Simulation summary

## V_O near the m-HfO2(001)/a-SiO2 interface, located in the monoclinic-phase HfO2, 0.2 Å off interface #1
TASK results
remark: one site in one model; the defect moves or rebonds away from this site; the same calculation in HSE06 missed its lab check
+2/0 transition energy with respect to the valence-band top of monoclinic HfO2: 4.63 eV